Simulation summary

r2SCAN gives Na4CaP6O18 [C2/c] an average volume of sodium atoms by Bader partitioning of 9.0 Å³, an average volume of calcium atoms by Bader partitioning of 12.1 Å³, an average volume of phosphorus atoms by Bader partitioning of 2.9 Å³ and an average volume of oxygen atoms by Bader partitioning of 16.8 Å³.
r2SCAN gives SrIrIn$_{2}$ [Cmcm, orthorhombic] an average volume of strontium atoms by Bader partitioning of 19.4 Å³, an average volume of iridium atoms by Bader partitioning of 27.9 Å³ and an average volume of indium atoms by Bader partitioning of 24.9 Å³.
r2SCAN predicts that AcZnAl$_{3}$ [I4mm, tetragonal] has an average volume of actinium atoms by Bader partitioning of 26.2 Å³, an average volume of zinc atoms by Bader partitioning of 24.1 Å³ and an average volume of aluminum atoms by Bader partitioning of 19.2 Å³.
r2SCAN+rVV10 predicts that RbBi$_{2}$Br$_{7}$ [P-1, triclinic] has an average volume of rubidium atoms by Bader partitioning of 31.2 Å³, an average volume of bismuth atoms by Bader partitioning of 22.7 Å³ and an average volume of bromine atoms by Bader partitioning of 38.9 Å³.
r2SCAN gives ordered Mg$_{2.5}$Zn$_{0.5}$RhIn [P4/mbm, tetragonal] an average volume of magnesium atoms by Bader partitioning of 7.2 Å³, an average volume of rhodium atoms by Bader partitioning of 31.7 Å³, an average volume of zinc atoms by Bader partitioning of 33.0 Å³ and an average volume of indium atoms by Bader partitioning of 28.2 Å³.
r2SCAN+rVV10 predicts that PbGe5Br12 [C2/m] has an average volume of lead atoms by Bader partitioning of 24.5 Å³, an average volume of germanium atoms by Bader partitioning of 17.7 Å³ and an average volume of bromine atoms by Bader partitioning of 35.5 Å³.
r2SCAN predicts that Pd$_{3}$AuBi [P2$_{1}$/m, monoclinic] has an average volume of palladium atoms by Bader partitioning of 16.5 Å³, an average volume of gold atoms by Bader partitioning of 18.4 Å³ and an average volume of bismuth atoms by Bader partitioning of 19.1 Å³.
r2SCAN gives AgPtIrO$_{6}$ [P-31c, trigonal] an average volume of silver atoms by Bader partitioning of 15.6 Å³, an average volume of platinum atoms by Bader partitioning of 12.3 Å³, an average volume of iridium atoms by Bader partitioning of 11.0 Å³ and an average volume of oxygen atoms by Bader partitioning of 11.6 Å³.
r2SCAN gives CoNi$_{12}$Rh$_{3}$ [P4/mmm, tetragonal] an average volume of cobalt atoms by Bader partitioning of 10.4 Å³, an average volume of nickel atoms by Bader partitioning of 10.6 Å³ and an average volume of rhodium atoms by Bader partitioning of 14.5 Å³.
r2SCAN predicts that Eu2VSbO7 [Ima2] has an average volume of europium atoms by Bader partitioning of 15.5 Å³, an average volume of vanadium atoms by Bader partitioning of 7.4 Å³, an average volume of antimony atoms by Bader partitioning of 9.0 Å³ and an average volume of oxygen atoms by Bader partitioning of 13.1 Å³.
r2SCAN+rVV10 predicts that TlBr$_{3}$ [R-3, rhombohedral] has an average volume of thallium atoms by Bader partitioning of 19.4 Å³ and an average volume of bromine atoms by Bader partitioning of 36.1 Å³.
r2SCAN predicts that Zr$_{6}$C$_{5}$ [C2/c, monoclinic] has an average volume of zirconium atoms by Bader partitioning of 13.7 Å³ and an average volume of carbon atoms by Bader partitioning of 15.1 Å³.